Calculated properties

Crystal, Symmetry, Theory, N(EF) [per eV per atom]
CaMgCu₂Ge₂, P3̄m1, DFT (r2SCAN), 0.33
Pd3Au2B, Immm, DFT (r2SCAN), 0.30
Ag₂CdIn₂, C2/m, DFT (r2SCAN), 0.23
CaScNi₄, F4̄3m, DFT (r2SCAN), 1.01
V₃Cr₂B₆, Cmmm, DFT (r2SCAN), 0.50
Ba₂Pd₂Ga, Fdd2, DFT (r2SCAN), 0.65
Zr₃Cr₈Al, P1, DFT (r2SCAN), 0.71
Mg₂Co₂Ga, Immm, DFT (r2SCAN), 0.40
Zr2CN, P4/mmm, DFT (r2SCAN), 0.24
Ti4MoC5, R-3m, DFT (r2SCAN), 0.21
NbPd₂Zn₃, P4/mmm, DFT (r2SCAN), 0.28
La₃RhCu₂In₃, P6̄2m, DFT (r2SCAN), 0.81
BaLaTe₄, C2/m, r²SCAN+rVV10, 0.36
CuPdSe₃, P2₁/m, DFT (r2SCAN), 0.38
Pd₇Cu₄Sn, P3̄m1, DFT (r2SCAN), 0.37
Sc₂Pt₄GaGe, Amm2, DFT (r2SCAN), 0.28
La8SbP3Te4, R-3m, r²SCAN+rVV10, 0.41
Ca₂FeAgN, P4/mmm, DFT (r2SCAN), 0.77
CrH₂, I4/mmm, DFT (r2SCAN), 0.18
Hf₃TaAl₈, R3m, DFT (r2SCAN), 0.43
Rb₃Ce₂PaTe₆, C2/m, r²SCAN+rVV10, 0.66
La₁₂Ga₅Sn, Immm, DFT (r2SCAN), 0.82
Co₇NiSi₁₆, Fm3̄m, DFT (r2SCAN), 0.31
Sr₂Pt₄AuSb₃, P4̄m2, DFT (r2SCAN), 0.38